DFT results

When HfCoNiSi2 (space group I-4m2) is calculated with PET-OMat-S (machine-learned potential), the V/N is 13 Å^3/atom.

When In4AlN2Sb3 (space group R3m) is calculated with r2SCAN+D3(BJ)-ATM, the V/N is 25 Å^3/atom.

When ordered Zr0.25Ti0.75F2 (space group R3m) is calculated with r2SCAN+D3(BJ), the V/N is 12 Å^3/atom.

When HfTaZn (space group Ima2) is calculated with GGA-PBEsol, the V/N is 17 Å^3/atom.